With r²SCAN, we obtain for an O atom (bonded to 1 In and 2 Ga; 3.35 Å from the defect) at an O vacancy holding two H (charge +2; as one H on metal and a hydroxyl; the missing O was bonded to 2 Ga and 2 Zn; nearest metals Ga at 1.8 Å, Ga at 1.9 Å, Zn at 2.6 Å, Zn at 3.4 Å and Zn at 3.6 Å) in low-density amorphous InGaZnO$_{4}$ (5.24 g/cm³) (remark: such values missed their lab check; a learned potential made the glass; includes a lasting rearrangement of the glass) a C_Q(¹⁷O) of 5.75 MHz and a η (EFG) of 0.12.